First-principles data

amorphous In-Ga-Zn-O (In:Ga:Zn = 4:1:1), O atom (bonded to 4 In; 3.71 Å from the defect) at interstitial H (charge -1; as H on metal; nearest metals In at 1.8 Å, In at 3.1 Å, In at 3.4 Å, In at 3.5 Å and In at 3.5 Å) | LAK on r2SCAN geometries (remark: such values missed their lab check; a learned potential made the glass; usually not the lowest form at this charge) | nuclear quadrupole coupling constant C_Q of ¹⁷O: -3.14 MHz
amorphous Ga-Zn-O with Ga:Zn = 1:1, O atom (bonded to 1 Ga and 3 Zn; 3.75 Å from the defect) at an O vacancy holding two H (charge +2; as one H on metal and a hydroxyl; the missing O was bonded to 2 Ga and 1 Zn; nearest metals Ga at 1.7 Å, Ga at 1.9 Å, Zn at 2.3 Å, Zn at 2.7 Å and Ga at 3.4 Å) | DFT-r2SCAN (remark: such values missed their lab check; a learned potential made the glass) | nuclear quadrupole coupling constant C_Q of ¹⁷O: -2.92 MHz | EFG asymmetry parameter η: 0.40
amorphous In-Zn-O with In:Zn = 1:3, O atom (bonded to 2 In and 2 Zn; 2.53 Å from the defect) at an O vacancy holding one H (charge -1; as H on metal; the missing O was bonded to 1 In and 3 Zn; nearest metals In at 1.5 Å, Zn at 1.8 Å, Zn at 1.9 Å, Zn at 2.2 Å and In at 3.3 Å) | HSE06 on r2SCAN geometries (remark: such values missed their lab check; a learned potential made the glass; it may ionize in a larger cell; metals trap two of the electrons, and in HSE06 such forms are almost never as stable as charge +1) | nuclear quadrupole coupling constant C_Q of ¹⁷O: -2.15 MHz
amorphous In-Ga oxide (In:Ga = 1:1), O atom (bonded to 2 In and 1 Ga; 3.24 Å from the defect) (the lower in coupling of 2 such) at an O vacancy (charge +2; the missing O was bonded to 1 In and 2 Ga; nearest metals In at 2.4 Å, Ga at 2.9 Å, In at 3.3 Å, Ga at 3.4 Å and Ga at 3.5 Å) | LAK on r2SCAN geometries (remark: such values missed their lab check; a learned potential made the glass; includes a lasting rearrangement of the glass) | nuclear quadrupole coupling constant C_Q of ¹⁷O: 5.21 MHz
amorphous In-Ga-Zn-O (In:Ga:Zn = 1:4:1), O atom (bonded to 3 Ga; to 1 In and 3 Ga without the defect; 3.97 Å from the defect) at an O vacancy holding one H (charge -1; as H on metal; the missing O was bonded to 1 In, 1 Ga and 1 Zn; nearest metals Ga at 1.5 Å, In at 1.8 Å, Zn at 2.3 Å, In at 3.4 Å and Ga at 3.6 Å) | HSE06 on r2SCAN geometries (remark: such values missed their lab check; a learned potential made the glass; metals trap two of the electrons, and in HSE06 such forms are almost never as stable as charge +1) | nuclear quadrupole coupling constant C_Q of ¹⁷O: 4.46 MHz
amorphous Ga-Zn-O with Ga:Zn = 2:1, O atom (bonded to 2 Ga and 1 Zn; to 2 Ga and 2 Zn without the defect; 2.90 Å from the defect) at an O vacancy (charge 0; the missing O was bonded to 3 Ga; nearest metals Ga at 1.6 Å, Ga at 1.7 Å, Zn at 3.4 Å, Zn at 3.4 Å and Ga at 3.5 Å) | LAK on r2SCAN geometries (remark: such values missed their lab check; a learned potential made the glass; includes a lasting rearrangement of the glass) | nuclear quadrupole coupling constant C_Q of ¹⁷O: 3.88 MHz
amorphous In-Ga-Zn-O (In:Ga:Zn = 10:1:1), O atom (bonded to 4 In; 2.85 Å from the defect) at interstitial H (charge -1; as H on metal; nearest metals In at 1.8 Å, In at 2.6 Å, In at 2.9 Å, In at 3.0 Å and In at 3.1 Å) | DFT-r2SCAN (remark: such values missed their lab check; a learned potential made the glass; the structure isn't a minimum in HSE06; usually not the lowest form at this charge) | nuclear quadrupole coupling constant C_Q of ¹⁷O: 3.35 MHz | EFG asymmetry parameter η: 0.56
amorphous In-Ga oxide (In:Ga = 1:2), O atom (bonded to 3 Ga at 1.89 to 1.94 Å), defect-free, quenched sample 5 | DFT-r2SCAN (remark: such values missed their lab check; a learned potential made the glass) | nuclear quadrupole coupling constant C_Q of ¹⁷O: 3.29 MHz | EFG asymmetry parameter η: 0.26
amorphous In-Ga-Zn oxide (In:Ga:Zn = 2:1:1), O atom (bonded to 1 In, 1 Ga and 1 Zn; 3.88 Å from the defect) at an O vacancy (charge +2; the missing O was bonded to 1 In, 2 Ga and 1 Zn; nearest metals In at 1.9 Å, Ga at 2.2 Å, Zn at 2.2 Å, Ga at 2.3 Å and Zn at 2.9 Å) | LAK on r2SCAN geometries (remark: such values missed their lab check; a learned potential made the glass) | nuclear quadrupole coupling constant C_Q of ¹⁷O: 4.31 MHz
a-InGaZnO₄ cooled at a rate of 3 × 10¹² K/s, O atom (bonded to 2 Ga and 1 Zn; 2.92 Å from the defect) at an O vacancy (charge 0; the missing O was bonded to 1 In, 1 Ga and 1 Zn; nearest metals Ga at 1.6 Å, Zn at 1.6 Å, In at 1.9 Å, Ga at 3.5 Å and Ga at 3.6 Å) | HSE06 on r2SCAN geometries (remark: such values missed their lab check; a learned potential made the glass) | nuclear quadrupole coupling constant C_Q of ¹⁷O: 5.32 MHz
amorphous In-Ga-Zn oxide (In:Ga:Zn = 3:2:1), O atom (bonded to 2 In and 2 Ga; 2.47 Å from the defect) at interstitial H (charge -1; as H on metal; nearest metals In at 1.8 Å, In at 1.9 Å, Ga at 2.9 Å, Ga at 3.0 Å and Ga at 3.1 Å) | HSE06 on r2SCAN geometries (remark: such values missed their lab check; a learned potential made the glass; usually not the lowest form at this charge; includes a lasting rearrangement of the glass) | nuclear quadrupole coupling constant C_Q of ¹⁷O: -3.02 MHz
amorphous In-Ga-O with In:Ga = 1:5, O atom (bonded to 1 In and 2 Ga; 2.78 Å from the defect) at interstitial H (charge -1; as H on metal; nearest metals Ga at 1.5 Å, Ga at 2.3 Å, Ga at 2.9 Å, Ga at 3.3 Å and In at 3.4 Å) | LAK on r2SCAN geometries (remark: such values missed their lab check; a learned potential made the glass; usually not the lowest form at this charge) | nuclear quadrupole coupling constant C_Q of ¹⁷O: 4.72 MHz
amorphous In-Ga-Zn-O (In:Ga:Zn = 1:3:6), O atom (bonded to 1 In and 3 Zn; 2.70 Å from the defect) at an O vacancy (charge 0; the missing O was bonded to 1 Ga and 3 Zn; nearest metals Zn at 1.5 Å, Ga at 2.2 Å, Zn at 2.4 Å, Zn at 2.6 Å and Ga at 3.1 Å) | DFT-r2SCAN (remark: such values missed their lab check; a learned potential made the glass; it may ionize in a larger cell) | nuclear quadrupole coupling constant C_Q of ¹⁷O: -4.51 MHz | EFG asymmetry parameter η: 0.18
amorphous In-Zn-O with In:Zn = 1:5, O atom (bonded to 4 Zn; 3.00 Å from the defect) at interstitial H (charge -1; as H on metal; nearest metals Zn at 1.7 Å, Zn at 1.7 Å, Zn at 2.9 Å, Zn at 3.1 Å and Zn at 3.2 Å) | LAK on r2SCAN geometries (remark: such values missed their lab check; a learned potential made the glass; usually not the lowest form at this charge) | nuclear quadrupole coupling constant C_Q of ¹⁷O: 2.61 MHz
amorphous In-Zn oxide (In:Zn = 1:2), O atom (bonded to 2 In and 2 Zn; 3.82 Å from the defect) at interstitial H (charge -1; as a hydroxyl; nearest metals Zn at 2.4 Å, Zn at 2.4 Å, Zn at 2.4 Å, Zn at 2.4 Å and In at 2.5 Å) | LAK on r2SCAN geometries (remark: such values missed their lab check; a learned potential made the glass; it may ionize in a larger cell; metals trap two of the electrons, and in HSE06 such forms are almost never as stable as charge +1) | nuclear quadrupole coupling constant C_Q of ¹⁷O: -1.97 MHz
amorphous In-Ga-Zn oxide (In:Ga:Zn = 3:1:1), O atom (bonded to 1 In and 2 Ga; 2.83 Å from the defect) at an O vacancy holding one H (charge -1; as H on metal; the missing O was bonded to 3 In and 1 Zn; nearest metals In at 2.0 Å, Zn at 2.2 Å, In at 2.3 Å, In at 2.3 Å and Ga at 3.0 Å) | HSE06 on r2SCAN geometries (remark: such values missed their lab check; a learned potential made the glass; it may ionize in a larger cell; metals trap two of the electrons, and in HSE06 such forms are almost never as stable as charge +1; includes a lasting rearrangement of the glass) | nuclear quadrupole coupling constant C_Q of ¹⁷O: 4.64 MHz
amorphous In-Ga-Zn-O (In:Ga:Zn = 2:1:3), O atom (bonded to 4 Zn at 1.90 to 1.99 Å), defect-free, melt-quenched sample 7 | HSE06 on r2SCAN geometries (remark: such values missed their lab check; a learned potential made the glass) | nuclear quadrupole coupling constant C_Q of ¹⁷O: 1.71 MHz
amorphous In-Ga oxide (In:Ga = 2:1), O atom (bonded to 2 In and 1 Ga at 1.92 to 2.14 Å), defect-free, quenched sample 3 | HSE06 on r2SCAN geometries (remark: such values missed their lab check; a learned potential made the glass) | nuclear quadrupole coupling constant C_Q of ¹⁷O: 3.76 MHz
amorphous In-Ga-O with In:Ga = 3:1, O atom (bonded to 3 In and 1 Ga at 1.86 to 2.40 Å), defect-free, melt-quenched sample 7 | HSE06 on r2SCAN geometries (remark: such values missed their lab check; a learned potential made the glass) | nuclear quadrupole coupling constant C_Q of ¹⁷O: -3.07 MHz
amorphous In-Ga-Zn-O (In:Ga:Zn = 1:3:2), O atom (bonded to 1 In, 2 Ga and 1 Zn at 1.88 to 2.29 Å), defect-free, melt-quenched sample 6 | DFT-r2SCAN (remark: such values missed their lab check; a learned potential made the glass) | nuclear quadrupole coupling constant C_Q of ¹⁷O: 2.72 MHz | EFG asymmetry parameter η: 0.59
amorphous In-Ga-Zn-O (In:Ga:Zn = 2:3:1), O atom (bonded to 3 In; 2.97 Å from the defect) at an O vacancy holding one H (charge -1; as H on metal; the missing O was bonded to 2 In, 1 Ga and 1 Zn; nearest metals In at 1.7 Å, Zn at 2.2 Å, Ga at 2.3 Å, In at 3.1 Å and Ga at 3.4 Å) | HSE06 on r2SCAN geometries (remark: such values missed their lab check; a learned potential made the glass; it may ionize in a larger cell; metals trap two of the electrons, and in HSE06 such forms are almost never as stable as charge +1) | nuclear quadrupole coupling constant C_Q of ¹⁷O: 4.90 MHz
amorphous Ga-Zn-O with Ga:Zn = 1:5, O atom (bonded to 1 Ga and 2 Zn; 3.06 Å from the defect) at an O vacancy (charge 0; the missing O was bonded to 2 Ga and 1 Zn; nearest metals Ga at 1.3 Å, Ga at 1.5 Å, Zn at 2.6 Å, Zn at 3.1 Å and Zn at 3.1 Å) | HSE06 on r2SCAN geometries (remark: such values missed their lab check; a learned potential made the glass) | nuclear quadrupole coupling constant C_Q of ¹⁷O: 3.81 MHz
amorphous In-Ga-Zn-O (In:Ga:Zn = 2:1:2), O atom (bonded to 3 In and 1 Zn; 3.62 Å from the defect) at an O vacancy with one H 3.5 Å away (charge -1; as H on metal; the missing O was bonded to 1 In, 1 Ga and 1 Zn; the metals nearest to the vacant site are Zn at 1.7 Å, In at 1.9 Å, In at 2.4 Å, Zn at 3.3 Å and In at 3.4 Å) | LAK on r2SCAN geometries (remark: such values missed their lab check; a learned potential made the glass; it may ionize in a larger cell; metals trap two of the electrons, and in HSE06 such forms are almost never as stable as charge +1; the sign means little, as η is near 1) | nuclear quadrupole coupling constant C_Q of ¹⁷O: -1.93 MHz
amorphous In-Ga-Zn-O (In:Ga:Zn = 4:2:3), O atom (bonded to 2 In and 1 Ga; 3.72 Å from the defect) at an O vacancy holding one H (charge -1; as H on metal; the missing O was bonded to 3 In and 1 Zn; nearest metals In at 2.0 Å, In at 2.0 Å, Zn at 2.3 Å, In at 2.7 Å and Zn at 3.2 Å) | HSE06 on r2SCAN geometries (remark: such values missed their lab check; a learned potential made the glass; it may ionize in a larger cell; metals trap two of the electrons, and in HSE06 such forms are almost never as stable as charge +1) | nuclear quadrupole coupling constant C_Q of ¹⁷O: 5.37 MHz
amorphous In-Zn-O with In:Zn = 5:1, O atom (bonded to 2 In and 2 Zn at 1.96 to 2.39 Å), defect-free, melt-quenched sample 4 | DFT-r2SCAN (remark: such values missed their lab check; a learned potential made the glass; the sign means little, as η is near 1) | nuclear quadrupole coupling constant C_Q of ¹⁷O: 1.51 MHz | EFG asymmetry parameter η: 0.95
amorphous In-Ga-Zn oxide (In:Ga:Zn = 1:1:4), O atom (bonded to 2 In and 2 Zn; 3.41 Å from the defect) (the lower in coupling of 2 such) at an O vacancy (charge +2; the missing O was bonded to 1 In, 1 Ga and 2 Zn; nearest metals Zn at 2.6 Å, In at 2.6 Å, Ga at 2.7 Å, Zn at 2.8 Å and Ga at 3.2 Å) | HSE06 on r2SCAN geometries (remark: such values missed their lab check; a learned potential made the glass) | nuclear quadrupole coupling constant C_Q of ¹⁷O: -3.10 MHz
amorphous In-Ga-Zn-O (In:Ga:Zn = 1:1:2), O atom (bonded to 2 In, 1 Ga and 1 Zn at 1.88 to 2.22 Å), defect-free, melt-quenched sample 7 | HSE06 on r2SCAN geometries (remark: such values missed their lab check; a learned potential made the glass) | nuclear quadrupole coupling constant C_Q of ¹⁷O: -2.19 MHz
amorphous In-Ga-Zn-O (In:Ga:Zn = 1:2:1), O atom (bonded to 1 In, 2 Ga and 1 Zn; 2.92 Å from the defect) at an O vacancy holding two H (charge +2; as one H on metal and a hydroxyl; the missing O was bonded to 1 In, 1 Ga and 1 Zn; nearest metals Zn at 1.9 Å, Ga at 2.1 Å, In at 2.9 Å, Ga at 3.3 Å and Ga at 3.3 Å) | DFT-r2SCAN (remark: such values missed their lab check; a learned potential made the glass; the sign means little, as η is near 1) | nuclear quadrupole coupling constant C_Q of ¹⁷O: -2.56 MHz | EFG asymmetry parameter η: 0.99
amorphous In-Zn-O with In:Zn = 1:1, O atom (bonded to 3 In; 1.62 Å from the defect) at interstitial H (charge -1; as a hydroxyl; nearest metals In at 2.5 Å, In at 2.7 Å, In at 2.8 Å, In at 2.8 Å and In at 3.1 Å) | DFT-r2SCAN (remark: such values missed their lab check; a learned potential made the glass; it may ionize in a larger cell; metals trap two of the electrons, and in HSE06 such forms are almost never as stable as charge +1) | nuclear quadrupole coupling constant C_Q of ¹⁷O: 3.55 MHz | EFG asymmetry parameter η: 0.21
amorphous In-Zn-O with In:Zn = 2:1, O atom (bonded to 3 In and 1 Zn; 3.06 Å from the defect) at interstitial H (charge -1; as a hydroxyl; nearest metals Zn at 2.2 Å, In at 2.3 Å, In at 2.4 Å, In at 2.6 Å and Zn at 2.7 Å) | LAK on r2SCAN geometries (remark: such values missed their lab check; a learned potential made the glass; it may ionize in a larger cell; metals trap two of the electrons, and in HSE06 such forms are almost never as stable as charge +1; includes a lasting rearrangement of the glass; the sign means little, as η is near 1) | nuclear quadrupole coupling constant C_Q of ¹⁷O: -1.78 MHz